1. 4-atom Cu cluster on hydroxylated monoclinic HfO2(-111), with 2.3 terminal OH and 2.3 bridging OH per nm², most stable cluster geometry obtained, surface reaction not included: DFT-PBEsol (remark: the same calculation in r2SCAN+rVV10 missed its lab check) binding energy per atom against isolated adatoms (positive if bound) 1.44 eV, energy to detach one atom as an isolated adatom 2.38 eV, energy per atom relative to the bulk metal 1.42 eV, binding energy per atom against free atoms (positive if bound) 2.65 eV, energy to split into adsorbed clusters of 2 and 2 atoms 1.07 eV
2. Cu6/Mo(110), most stable cluster geometry obtained, surface reaction not included: RPBE (remark: the same calculation in r2SCAN+rVV10 missed its lab check) binding energy per atom against isolated adatoms (positive if bound) 0.20 eV, energy to detach one atom as an isolated adatom 0.29 eV, energy per atom relative to the bulk metal -0.11 eV, binding energy per atom against free atoms (positive if bound) 3.15 eV, energy to split into adsorbed clusters of 4 and 2 atoms 0.41 eV, energy to split into adsorbed clusters of 3 and 3 atoms 0.47 eV
3. Ag_6 on single-layer MoS₂, most stable cluster geometry obtained, surface reaction not included: HSE06+D3(BJ)//r2SCAN+rVV10 (remark: the same calculation in r2SCAN+rVV10 missed its lab check) binding energy per atom against isolated adatoms (positive if bound) 1.02 eV, binding energy per atom against free atoms (positive if bound) 1.87 eV, energy to split into adsorbed clusters of 4 and 2 atoms 2.01 eV
4. Mo_6/TaC(100) (clean surface), most stable cluster geometry obtained, surface reaction not included: DFT-PBEsol (remark: the same calculation in r2SCAN+rVV10 missed its lab check; a larger cell may hold a lower, longer shape) binding energy per atom against isolated adatoms (positive if bound) 1.86 eV, energy to detach one atom as an isolated adatom 2.36 eV, energy per atom relative to the bulk metal 1.27 eV, binding energy per atom against free atoms (positive if bound) 5.85 eV, energy to split into adsorbed clusters of 4 and 2 atoms 1.55 eV, energy to split into adsorbed clusters of 3 and 3 atoms 2.91 eV
5. a 5-atom Rh cluster on monolayer 1T-SnS2, lowest form found, unreacted with the surface: DFT-PBEsol (remark: the same calculation in r2SCAN+rVV10 missed its lab check; a much lower form may have been missed; rests on an intact structure that is metastable against reacting with the surface; a cluster reacted with the surface in this method; the flat form isn't level) binding energy per atom against isolated adatoms (positive if bound) -0.26 eV, energy to detach one atom as an isolated adatom 0.39 eV, energy per atom relative to the bulk metal 1.23 eV, binding energy per atom against free atoms (positive if bound) 5.45 eV
6. Sn_3 on TiN(111) with the next N plane completely substituted by NH groups, most stable cluster geometry obtained, surface reaction not included: DFT-PBEsol (remark: the same calculation in r2SCAN+rVV10 missed its lab check; an idealized termination) binding energy per atom against isolated adatoms (positive if bound) -0.52 eV, energy to detach one atom as an isolated adatom -1.01 eV
7. a 4-atom Cu cluster on hydroxylated α-Al2O3(0001), with 15.3 bridging OH per nm², lowest form found, unreacted with the surface: HSE06+D3(BJ)//r2SCAN+rVV10 (remark: the same calculation in r2SCAN+rVV10 missed its lab check) binding energy per atom against isolated adatoms (positive if bound) 1.08 eV, binding energy per atom against free atoms (positive if bound) 1.89 eV, energy to split into adsorbed clusters of 2 and 2 atoms 0.85 eV
8. 2-atom Ru cluster on CH₃-terminated Si(111), with one CH₃ per top-layer Si atom, most stable cluster geometry obtained, surface reaction not included: rev-vdW-DF2 (remark: the same calculation in r2SCAN+rVV10 missed its lab check; may include a change of the surface itself; an atom lies within the surface; includes the cost of raising sunken adatoms to the surface; a much lower form may have been missed; rests on an intact structure that is metastable against reacting with the surface) binding energy per atom against isolated adatoms (positive if bound) -2.97 eV, energy to detach one atom as an isolated adatom -5.94 eV
9. a 4-atom W cluster on bare wurtzite ZnO(10-10), lowest form found, unreacted with the surface: r2SCAN+rVV10 (remark: this method missed its lab check; rests on an intact structure that is metastable against reacting with the surface) binding energy per atom against isolated adatoms (positive if bound) 2.44 eV, energy to detach one atom as an isolated adatom 3.42 eV, energy per atom relative to the bulk metal 3.18 eV, binding energy per atom against free atoms (positive if bound) 5.17 eV, energy to split into adsorbed clusters of 2 and 2 atoms 3.10 eV
10. a 2-atom W cluster on monolayer 1T-PtSe2, lowest form found, unreacted with the surface: HSE06+D3(BJ)//r2SCAN+rVV10 (remark: the same calculation in r2SCAN+rVV10 missed its lab check; includes a reaction with the surface; rests on an intact structure that is metastable against reacting with the surface; the flat form isn't level) binding energy per atom against isolated adatoms (positive if bound) -2.93 eV, energy to detach one atom as an isolated adatom -5.87 eV
11. a 6-atom Nb cluster on Ru(0001), lowest form found, unreacted with the surface: r2SCAN+rVV10 (remark: this method missed its lab check; a larger cell may hold a lower, longer shape) binding energy per atom against isolated adatoms (positive if bound) -0.20 eV, energy to detach one atom as an isolated adatom -0.30 eV, energy per atom relative to the bulk metal 0.09 eV, binding energy per atom against free atoms (positive if bound) 6.67 eV, energy to split into adsorbed clusters of 4 and 2 atoms -0.33 eV, energy to split into adsorbed clusters of 3 and 3 atoms -0.58 eV
12. a 4-atom In cluster on α-cristobalite SiO2(101) with 4.9 F per nm², lowest form found, unreacted with the surface: DFT-PBEsol (remark: the same calculation in r2SCAN+rVV10 missed its lab check) binding energy per atom against isolated adatoms (positive if bound) 1.26 eV, binding energy per atom against free atoms (positive if bound) 1.42 eV, energy to split into adsorbed clusters of 2 and 2 atoms 2.43 eV
13. a 4-atom Cu cluster on monolayer h-BN, lowest form found, unreacted with the surface: HSE06+D3(BJ)//r2SCAN+rVV10 (remark: the same calculation in r2SCAN+rVV10 missed its lab check) binding energy per atom against isolated adatoms (positive if bound) 1.37 eV, binding energy per atom against free atoms (positive if bound) 1.61 eV, energy to split into adsorbed clusters of 2 and 2 atoms 1.07 eV
14. W_4/GaN(101̄0) (clean surface), most stable cluster geometry obtained, surface reaction not included: HSE06+D3(BJ)//r2SCAN+rVV10 (remark: the same calculation in r2SCAN+rVV10 missed its lab check; rests on an intact structure that is metastable against reacting with the surface; the flat form isn't level) binding energy per atom against isolated adatoms (positive if bound) 1.35 eV, binding energy per atom against free atoms (positive if bound) 5.43 eV, energy to split into adsorbed clusters of 2 and 2 atoms 2.20 eV
15. Al4/W(110), most stable cluster geometry obtained, surface reaction not included: DFT-PBEsol (remark: the same calculation in r2SCAN+rVV10 missed its lab check) binding energy per atom against isolated adatoms (positive if bound) 0.34 eV, energy to detach one atom as an isolated adatom 0.56 eV, energy per atom relative to the bulk metal -0.77 eV, binding energy per atom against free atoms (positive if bound) 4.58 eV, energy to split into adsorbed clusters of 2 and 2 atoms 0.61 eV
16. Al_4 on clean distorted-cubic TaN(100), most stable cluster geometry obtained, surface reaction not included: r2SCAN+rVV10 (remark: this method missed its lab check; a larger cell may hold a lower, longer shape; the program warned about an electronic state; the slab's magnetism may be an artefact; a soft, vacancy-free slab, unlike the real crystal) binding energy per atom against isolated adatoms (positive if bound) 0.20 eV, energy to detach one atom as an isolated adatom 0.35 eV, energy per atom relative to the bulk metal 0.16 eV, binding energy per atom against free atoms (positive if bound) 3.58 eV, energy to split into adsorbed clusters of 2 and 2 atoms 0.32 eV
17. Pt2/Cu(100), most stable cluster geometry obtained, surface reaction not included: RPBE (remark: the same calculation in r2SCAN+rVV10 missed its lab check) binding energy per atom against isolated adatoms (positive if bound) 0.06 eV, energy to detach one atom as an isolated adatom 0.13 eV, energy per atom relative to the bulk metal 0.38 eV, binding energy per atom against free atoms (positive if bound) 4.45 eV
18. Ti_5 on single-layer WSe₂, most stable cluster geometry obtained, surface reaction not included: r2SCAN+rVV10 (remark: this method missed its lab check; rests on an intact structure that is metastable against reacting with the surface) binding energy per atom against isolated adatoms (positive if bound) 1.32 eV, energy to detach one atom as an isolated adatom 1.78 eV, energy per atom relative to the bulk metal 2.01 eV, binding energy per atom against free atoms (positive if bound) 2.86 eV, energy to split into adsorbed clusters of 3 and 2 atoms 2.39 eV
19. Sn5/Ti(0001), most stable cluster geometry obtained, surface reaction not included: DFT-PBEsol (remark: the same calculation in r2SCAN+rVV10 missed its lab check; the program warned about an electronic state; the slab's magnetism may be an artefact) binding energy per atom against isolated adatoms (positive if bound) 0.14 eV, energy to detach one atom as an isolated adatom 0.14 eV, binding energy per atom against free atoms (positive if bound) 4.70 eV, energy to split into adsorbed clusters of 3 and 2 atoms 0.11 eV
20. 3-atom Cu cluster on bare bixbyite In2O3(111), most stable cluster geometry obtained, surface reaction not included: rev-vdW-DF2 (remark: the same calculation in r2SCAN+rVV10 missed its lab check) binding energy per atom against isolated adatoms (positive if bound) -0.03 eV, energy per atom relative to the bulk metal 0.93 eV, binding energy per atom against free atoms (positive if bound) 2.66 eV
21. Mo_2/AlN(101̄0) (clean surface), most stable cluster geometry obtained, surface reaction not included: r2SCAN+rVV10 (remark: this method missed its lab check) binding energy per atom against isolated adatoms (positive if bound) 1.14 eV, energy to detach one atom as an isolated adatom 2.28 eV, energy per atom relative to the bulk metal 2.66 eV, binding energy per atom against free atoms (positive if bound) 3.32 eV
22. Cu_4/GaAs(110) (clean surface), most stable cluster geometry obtained, surface reaction not included: rev-vdW-DF2 (remark: the same calculation in r2SCAN+rVV10 missed its lab check; an atom lies within the surface; rests on an intact structure that is metastable against reacting with the surface) binding energy per atom against isolated adatoms (positive if bound) 0.68 eV, energy to detach one atom as an isolated adatom 1.13 eV, energy per atom relative to the bulk metal 0.83 eV, binding energy per atom against free atoms (positive if bound) 2.76 eV, energy to split into adsorbed clusters of 2 and 2 atoms 0.43 eV
23. Cu_3 on single-layer MoSe₂, most stable cluster geometry obtained, surface reaction not included: rev-vdW-DF2 (remark: the same calculation in r2SCAN+rVV10 missed its lab check) binding energy per atom against isolated adatoms (positive if bound) 0.63 eV, energy to detach one atom as an isolated adatom 0.96 eV, energy per atom relative to the bulk metal 1.72 eV, binding energy per atom against free atoms (positive if bound) 1.88 eV
24. a 5-atom Ir cluster on graphene, lowest form found, unreacted with the surface: r2SCAN+rVV10 (remark: this method missed its lab check) binding energy per atom against isolated adatoms (positive if bound) 2.77 eV, energy to detach one atom as an isolated adatom 3.73 eV, energy per atom relative to the bulk metal 3.63 eV, binding energy per atom against free atoms (positive if bound) 3.95 eV, energy to split into adsorbed clusters of 3 and 2 atoms 4.13 eV